A C atom (bonded to 6 Ti at 2.02 to 2.10 Å; 2.9 Å from the defect's centre; 2.0 Å into the electrode from the electrode's other outer plane) at interstitial H (4.1 Å into the electrode from the electrode's outer plane) in a stack of monoclinic HfO2(001) between Ti3AlC(001) electrodes was studied in r²SCAN ΔSCF (remark: atoms' shifts narrowly missed their lab check; one small model of the interface; the stack's own moments are left out), where its C 1s BE shift vs. the same atom without the defect equals 0.03 eV.

A C atom (bonded to H and 2 C; one of 3 alike) of intact adsorbed pyridine on ZrO₂(1̄11) (monoclinic, hydroxylated, bridging OH at 4.5 nm⁻²) (surface coverage 0.75 nm⁻²) was studied in HSE06 ΔSCF on r²SCAN+rVV10 geometries (remark: not checked against measurements), where its C 1s core-level shift with respect to C with H and 2 C neighbors in free pyridine, mean over 3 such atoms equals -0.43 eV.

A C atom (bonded to 2 H, and to O and Hf of the surface) of intact adsorbed CH2 on hydroxylated monoclinic HfO₂(1̄11) surface (2.3 terminal OH/nm², 2.3 bridging OH/nm²) (surface coverage 0.76 nm⁻²) was studied in HSE06 ΔSCF on r²SCAN+rVV10 geometries (remark: not checked against measurements; at best metastable, as a reacted form is lower; a bond of the surface opens), where its C 1s BE shift from C with 4 bonded H neighbors in CH₄ vapor equals -1.50 eV.

Within r²SCAN ΔSCF on r²SCAN+rVV10 geometries, a C atom (in C2H5S; bonded to 2 H, C and S) of reacted EtSH (split into C2H5S (on Al) and H (on O)) on bare a-Al₂O₃ (surface coverage 0.90 nm⁻²) (remark: not checked against measurements; one small patch, and a learned potential made the glass; other products may be lower) is found to have a core-level binding-energy shift of C 1s with respect to C bonded to 2 H, C and S in EtSH vapor of -1.20 eV, an initial-state part of the C 1s shift (relative to C bonded to 2 H, C and S in gaseous EtSH) of -0.20 eV and a final-state (screening) part of the C 1s shift (relative to C bonded to 2 H, C and S in gaseous EtSH) of -1.00 eV.

A C atom (bonded to 3 H and N; C-N 1.45 Å; one of 4 alike) of intact adsorbed Sn(NMe2)4 on bare Al(111) (coverage 0.91 per nm²) was studied in r²SCAN ΔSCF on r²SCAN+rVV10 geometries (remark: not checked against measurements; partly dissociated, with a bond stretched by over 18%; at best metastable, as a reacted form is lower; the hole is probably overscreened in this small cell; a charge-transfer final state, so the main line may lie higher), where its vacuum-referenced C 1s binding-energy shift (using the adsorbate-free surface work function) relative to C bonded to 3 H and N in gaseous Sn(NMe2)4 equals -1.19 eV and its final-state (screening) part of the C 1s shift (relative to C bonded to 3 H and N in gaseous Sn(NMe2)4, after adding the adsorbate-free surface's work function) equals -1.47 eV.

A C atom (in C8H21HfO4; bonded to 2 H, O and C; C-O 1.45 Å, C-C 1.51 Å) of reacted Hf(OEt)4 (turned into C8H21HfO4 (with H from the slab, on Ru)) on (0001) surface of ruthenium with every fcc hollow occupied by one hydrogen atom (surface coverage 0.63 nm⁻²) was studied in PBEsol ΔSCF on r²SCAN+rVV10 geometries (remark: not checked against measurements; other products may be lower), where its core-level C 1s binding-energy shift (relative to C bonded to 2 H, O and C in gaseous Hf(OEt)4, after adding the adsorbate-free surface's work function) equals -0.40 eV.

Within PBEsol ΔSCF on r²SCAN+rVV10 geometries, a C atom (bonded to H and 2 C, and to Mo of the surface; one of 2 alike) of intact adsorbed MgCp2 on clean Mo(110) (surface coverage 0.89 nm⁻²) (remark: not checked against measurements; partly dissociated, with a bond stretched by over 18%) is found to have a core-level C 1s binding-energy shift (relative to C bonded to H, 2 C and Mg in gaseous MgCp2, after adding the adsorbate-free surface's work function) of -1.15 eV.

A C atom (bonded to H and 2 C; one of 2 alike) of intact adsorbed MgCp2 on clean Ge(100)-p(2×2) with buckled dimers (surface coverage 0.78 nm⁻²) was studied in HSE06 ΔSCF on r²SCAN+rVV10 geometries (remark: not checked against measurements; partly dissociated, with a bond stretched by over 18%; less sure, as electrons probably drifted into a level that the hole pulls down), where its C 1s BE shift from Cp2Mg vapor (reference atom: C bonded to H, 2 C and Mg) equals -1.06 eV.

Within HSE06 ΔSCF on r²SCAN+rVV10 geometries, a C atom (bonded to 3 H and C; one of 6 alike) of intact adsorbed La(iPrCp)3 on (101) surface of α-cristobalite SiO₂ with a single-silanol density of 4.9 nm⁻² (surface coverage 0.61 nm⁻²) (remark: not checked against measurements) is found to have a core-level C 1s binding-energy shift (relative to C bonded to 3 H and C in gaseous La(iPrCp)3, a mean over 6 such atoms) of -0.41 eV.

A C atom (in C10H24N3W; bonded to N and 3 C; one of 2 alike) of reacted W(NtBu)2(NMe2)2 (split into C10H24N3W (on Al and N) and C2H6N (on Al)) on clean AlN(101̄0) slab (surface coverage 0.59 nm⁻²) was studied in r²SCAN ΔSCF on r²SCAN+rVV10 geometries (remark: not checked against measurements; other products may be lower), where its core-level C 1s binding-energy shift (relative to C bonded to N and 3 C in gaseous W(NtBu)2(NMe2)2) equals 0.26 eV, its initial-state part of the C 1s shift (relative to C bonded to N and 3 C in gaseous W(NtBu)2(NMe2)2) equals 1.28 eV and its final-state (screening) part of the C 1s shift (relative to C bonded to N and 3 C in gaseous W(NtBu)2(NMe2)2) equals -1.02 eV.

A C atom (in C4H10AlO; bonded to 3 H and C; one of 2 alike) of the adsorbed product of the step N-H* + AlMe2(OiPr) → N-AlMe(OiPr)* + CH4 on TiN(111) slab capped by a complete layer of NH in place of the next N plane (surface coverage 1.08 nm⁻²) was studied in r²SCAN ΔSCF on r²SCAN+rVV10 geometries (remark: not checked against measurements; an idealized termination; the product may have lower forms; the hole is probably overscreened in this small cell), where its core-level C 1s binding-energy shift (relative to C bonded to 3 H and C in gaseous AlMe2(OiPr), after adding the adsorbate-free surface's work function) equals -1.84 eV and its final-state (screening) part of the C 1s shift (relative to C bonded to 3 H and C in gaseous AlMe2(OiPr), after adding the adsorbate-free surface's work function) equals -1.05 eV.

Within HSE06 ΔSCF on r²SCAN+rVV10 geometries, a C atom (bonded to O and 2 C) of intact adsorbed hexafluoroacetylacetone (enol) on clean In₂O₃(111) (bixbyite, space group Ia-3) (surface coverage 0.56 nm⁻²) (remark: not checked against measurements) is found to have a C 1s core-electron binding energy (CEBE) shift relative to C attached to O and 2 C in hexafluoroacetylacetone vapor, with heavy neighbors 1.31, 1.36 and 1.52 Å away of -2.57 eV.

Within PBEsol ΔSCF on r²SCAN+rVV10 geometries, a C atom (bonded to H and 2 C; one of 3 alike) of intact adsorbed pyridine on Ir(111), with a quarter layer of O in fcc hollows (2×2) (coverage 0.98 per nm²) (remark: not checked against measurements; at best metastable, as a reacted form is lower) is found to have a core-level C 1s binding-energy shift (relative to C bonded to H and 2 C in gaseous pyridine, a mean over 3 such atoms, after adding the adsorbate-free surface's work function) of -0.48 eV.

Within HSE06 ΔSCF on r²SCAN+rVV10 geometries, a C atom (in C2H6N; bonded to 3 H and N; one of 2 alike) of the adsorbed product of the step Hf(NMe2)4 → Hf(NMe2)3* + NMe2* on clean GaN(101̄0) slab (surface coverage 1.01 nm⁻²) (remark: not checked against measurements; the product may have lower forms) is found to have a C 1s CLS referenced to C bonded to 3 H and N in free Hf(NMe2)4, average of 8 like atoms of -0.63 eV.

A C atom (bonded to 3 H and N; one of 9 alike) of intact adsorbed Ta(NMe2)5 on clean W(110) (surface coverage 0.88 nm⁻²) was studied in r²SCAN ΔSCF on r²SCAN+rVV10 geometries (remark: not checked against measurements; partly dissociated, with a bond stretched by over 18%; at best metastable, as a reacted form is lower), where its C 1s BE shift (adsorbate-free surface WF added, ref. C bonded to 3 H and N in PDMAT gas) equals -0.53 eV, its initial-state part of the C 1s shift (relative to C bonded to 3 H and N in gaseous Ta(NMe2)5, after adding the adsorbate-free surface's work function) equals 1.88 eV and its final-state (screening) part of the C 1s shift (relative to C bonded to 3 H and N in gaseous Ta(NMe2)5, after adding the adsorbate-free surface's work function) equals -2.41 eV.

Within PBEsol ΔSCF on HSE06 geometries, a C atom (bonded to 1 C at 1.55 Å and 3 Si at 1.89 to 1.94 Å; bonded to the added C; 1.3 Å into the 4H-SiC from the interface) at C on Si's site (charge -1; spin moment 1 μB; 2.3 Å into the 4H-SiC from the interface) in a stack of 4H-SiC(11̄00)/SiO₂ interface structure (remark: atoms' shifts narrowly missed their lab check; one small model of the interface; the mean of any spin-split line) is found to have a C 1s binding energy shift with respect to the average in the interior of defect-free 4H-SiC of 0.23 eV.

A C atom (in C4H14N3Ti; bonded to 3 H and N; one of 4 alike) of the adsorbed product of the step N-Ti(NMe2)3* + NH3 → N-Ti(NH2)(NMe2)2* + HNMe2 (earlier: Ti(NMe2)4 binds at N-H and loses NMe2 as HNMe2) on β-Si₃N₄(0001) surface with 6.0 NH₂ and 6.0 NH groups per nm² (surface coverage 0.67 nm⁻²) was studied in PBEsol ΔSCF on r²SCAN+rVV10 geometries (remark: not checked against measurements; the product may have lower forms), where its shift of the C 1s binding energy relative to C bonded to 3 H and N in gaseous Ti(NMe2)4, mean over 8 alike atoms equals -1.03 eV.

Within r²SCAN ΔSCF on r²SCAN+rVV10 geometries, a C atom (bonded to H, O and 2 C) of intact adsorbed AlMe2(OiPr) on clean GaAs(110) slab (surface coverage 0.74 nm⁻²) (remark: not checked against measurements) is found to have a C 1s binding energy shift relative to C bonded to H, O and 2 C in gas-phase AlMe2(OiPr) of -0.64 eV, an initial-state part of the C 1s shift (relative to C bonded to H, O and 2 C in gaseous AlMe2(OiPr)) of 1.01 eV and a C 1s CLS, final-state (screening) term, relative to C bonded to H, O and 2 C in gaseous AlMe2(OiPr) of -1.65 eV.

A C atom (in CH3; bonded to 3 H, and to 3 Rh of the surface) of the adsorbed product of the step Pt(MeCp)Me3 → Pt(MeCp)Me2* + Me* on clean Rh(111) (surface coverage 1.01 nm⁻²) was studied in PBEsol ΔSCF on r²SCAN+rVV10 geometries (remark: not checked against measurements; the product may have lower forms), where its core-level C 1s binding-energy shift (relative to C bonded to 3 H and C in gaseous Pt(MeCp)Me3, after adding the adsorbate-free surface's work function) equals -1.46 eV.

Within PBEsol ΔSCF on r²SCAN+rVV10 geometries, a C atom (in CH3; bonded to 3 H, and to Si of the surface) of reacted AlHMe2 (split into CH4AlCl (with Cl from the slab, on Cl) and CH3 (on Si)) on 2×1-reconstructed Si(100) slab with both atoms of every dimer singly Cl-terminated (surface coverage 0.85 nm⁻²) (remark: not checked against measurements; other products may be lower) is found to have a core-level C 1s binding-energy shift (relative to C bonded to 3 H and Al in gaseous AlHMe2) of -0.75 eV.

Within r²SCAN ΔSCF on r²SCAN+rVV10 geometries, a C atom (in C2H6Al; bonded to 3 H and Al) of the adsorbed product of the step AlMe3 → AlMe2* + Me* on bare Cu(110) (coverage 0.93 per nm²) (remark: not checked against measurements; the product may have lower forms) is found to have a ΔBE(C 1s) vs. C bonded to 3 H and Al in AlMe3(g) (adsorbate-free surface work function added) of -1.62 eV, an initial-state part of the C 1s shift (relative to C bonded to 3 H and Al in gaseous AlMe3, after adding the adsorbate-free surface's work function) of 0.91 eV and a final-state (screening) part of the C 1s shift (relative to C bonded to 3 H and Al in gaseous AlMe3, after adding the adsorbate-free surface's work function) of -2.53 eV.

Within PBEsol ΔSCF on r²SCAN+rVV10 geometries, a C atom (in C2H5; bonded to 3 H and C) of the adsorbed product of the step ZnEt2 → ZnEt* + Et* on bare Ag(111) (coverage 0.87 per nm²) (remark: not checked against measurements; the product may have lower forms) is found to have a C 1s core-level shift vs. C bonded to 3 H and C in gaseous DEZ (adsorbate-free surface work function added) of -1.73 eV.

Within PBEsol ΔSCF on r²SCAN+rVV10 geometries, a C atom (in C2H5; bonded to 3 H and C, and to Co of the surface) of the adsorbed product of the step ZnEt2 → ZnEt* + Et* on clean Co(0001) (surface coverage 1.19 nm⁻²) (remark: not checked against measurements; the product may have lower forms) is found to have a C 1s core-level shift vs. C bonded to 3 H and C in gaseous DEZ (adsorbate-free surface work function added) of -0.71 eV.

A C atom (bonded to H and 2 C, and to Ta of the surface; C-C 1.52 Å, C-surface Ta 2.27 Å) of intact adsorbed Ru(EtCp)2 on bare, distorted (100) surface of cubic TaN (surface coverage 0.65 nm⁻²) was studied in PBEsol ΔSCF on r²SCAN+rVV10 geometries (remark: not checked against measurements; the thin slab distorts; the surface is metastable, as it has a lower form; a lower magnetic state wasn't used; partly dissociated, with a bond stretched by over 18%; the slab is probably too thin, so it may be 0.4 eV off; a bond of the surface opens), where its ΔE_B(C 1s) after adding the work function Φ of the adsorbate-free surface, relative to C bound to H, 2 C and Ru in gaseous (EtCp)2Ru (1.43, 1.43 and 2.18 Å from its non-H neighbors) equals -2.71 eV.

Within PBEsol ΔSCF on r²SCAN+rVV10 geometries, a C atom (in C5H7O2; bonded to O and 2 C; one of 2 alike) of reacted acetylacetone (enol) (split into C5H7O2 (on Ti) and H (on O)) on clean rutile-TiO₂(110) slab (surface coverage 0.87 nm⁻²) (remark: not checked against measurements; other products may be lower) is found to have a ΔBE of C 1s with respect to C bonded to O and 2 C in isolated acetylacetone (C-O 1.25 Å, C-C 1.43 to 1.50 Å) of -0.06 eV.

A C atom (in C4H10Ga; bonded to 2 H, C and Ga; one of 2 alike) of the adsorbed product of the step O-H* + GaEt3 → O-GaEt2* + C2H6 on hydroxylated rutile SnO₂(110) with 4.7 terminal and 4.7 bridging OH per nm² (surface coverage 0.78 nm⁻²) was studied in PBEsol ΔSCF on r²SCAN+rVV10 geometries (remark: not checked against measurements; the product may have lower forms), where its core-level C 1s binding-energy shift relative to C bonded to 2 H, C and Ga in gaseous GaEt3 equals -0.89 eV.

Within PBEsol ΔSCF on r²SCAN geometries, an osmium-for-silicon substitution (OsSi) in 4H-SiC (4H polytype, charge 0, on the Si site with 4 C at 1.89 to 1.90 Å, atom: C with 3 Si at 1.88 Å and 1 Os at 1.99 Å, 2.0 Å from the defect) (remark: such values missed their lab check) is found to have a C 1s binding energy shift with respect to the corresponding site in the pristine bulk of 0.17 eV and a C 1s core-level shift with respect to the site-averaged pristine bulk value of 0.20 eV.

Within r²SCAN ΔSCF on r²SCAN+rVV10 geometries, a C atom (bonded to H and 2 C; one of 5 alike) of intact adsorbed aniline on bare a-InGaZnO₄ (surface coverage 0.86 nm⁻²) (remark: not checked against measurements; one small patch, and a learned potential made the glass) is found to have a core-electron binding-energy shift of C 1s relative to C bonded to H and 2 C in aniline vapour, averaged over 5 such atoms of 0.91 eV, an initial-state part of the C 1s shift (relative to C bonded to H and 2 C in gaseous aniline, a mean over 5 such atoms) of 1.98 eV and a final-state (screening) part of the C 1s shift (relative to C bonded to H and 2 C in gaseous aniline, a mean over 5 such atoms) of -1.07 eV.

Within HSE06 ΔSCF on r²SCAN+rVV10 geometries, a C atom (bonded to H, N and C; one of 2 alike) of intact adsorbed pyridine on bare Cu2O(111) (coverage 0.81 per nm²) (remark: not checked against measurements; another termination may be more stable; the surface is metastable, as it has a lower form; includes a rearrangement of the slab; less sure, as electrons probably drifted into a level that the hole pulls down) is found to have a CLS of C 1s relative to C bonded to H, N and C in gaseous pyridine (C5H5N) of 0.07 eV.

Within PBEsol ΔSCF on r²SCAN+rVV10 geometries, a C atom (in C3H9Si; bonded to 3 H and Si; one of 3 alike) of reacted SiMe3Cl (split into C3H9Si (on F) and Cl (on Zn)) on fluorinated wurtzite ZnO(101̄0) (F coverage 11.9 nm⁻²) (surface coverage 0.75 nm⁻²) (remark: not checked against measurements; the surface is metastable, as it has a lower form; other products may be lower) is found to have a C 1s binding energy shift relative to C bonded to 3 H and one Si in gas-phase SiMe3Cl of -0.27 eV.